First-principles data

At the transition-state theory on PBE0-D3(BJ) on r²SCAN+rVV10 geometries level, one Xe atom in SiOCN glass (H atomic fraction 11%, model stoichiometry Si40O40N18C10H14) (remark: not checked against measurements; the glass is a bond-switching model; uncertain by an order of magnitude or more; a real film may be far more permeable) shows a log10 of the permeation coefficient in mol/(m·s·Pa) (low-pressure limit, 200 °C, median of 5 cells) of -37.5 and a log10 of the permeation coefficient in mol/(m·s·Pa) (low-pressure limit, 400 °C, median of 5 cells) of -30.7.